CH$_{3}$CH$_{2}$I* dissociation to CH$_{3}$CHI* + H* on CO/Mo(110) with 10.7 CO species/nm², in-plane cell area 1.12 nm² by harmonic transition-state theory on RPBE//rev-vdW-DF2 => log10 of the reactive sticking coefficient at 300 °C, neglecting site blocking by the layer -34.8